First-principles data

According to LAK on r²SCAN geometries, an O atom (bonded to 1 Ga and 3 Zn; 3.32 Å from the defect) at interstitial H (charge +1; as a hydroxyl; nearest metals Zn at 2.4 Å, In at 2.7 Å, Zn at 2.9 Å, Ga at 3.0 Å and Zn at 3.0 Å) in InGaZnO₄ quenched into the amorphous state at 3 K ps⁻¹ (remark: such values missed their lab check; a learned potential made the glass; includes a lasting rearrangement of the glass) has a quadrupole coupling C_Q of ¹⁷O of 2.22 MHz.